DFT results

CaLi2S4Sn in I-42m was studied in r2SCAN, where its density equals 2.89 g/cm³.
Within r²SCANh, Ba2YTaO6 in I4/m is found to have a formation energy of -3.5 eV per atom.
Within PBE, MgTi2H6 in P-3m1 is found to have a volume of 8 Å³ per atom.
NbNiO4 in I41md was studied in r2SCAN, where its density equals 5.63 g/cm³ and its cohesive energy equals 5.81 eV/atom.